Computed values

Task: estimate the r²SCAN+rVV10 result for a single Hf adatom at a close-packed step on vicinal Ni(100) (remark: the adatom is metastable, as it's lower once it enters or rearranges the surface).
Answer: total-energy difference, adatom at the base of the step minus adatom on the terrace -0.623 eV

Task: estimate the r²SCAN+rVV10 result for a single Ag adatom at a close-packed step of Al(100).
Answer: total-energy difference, adatom at the base of the step minus adatom on the terrace -0.196 eV

Q: What does PBEsol give for Nb/Pd(111) (single adatom, B step, triangular microfacet) (remark: the adatom is metastable, as it's lower once it enters or rearranges the surface; the program warned about an electronic state)?
A: The total-energy difference, adatom at the base of the step minus adatom on the terrace is -1.476 eV.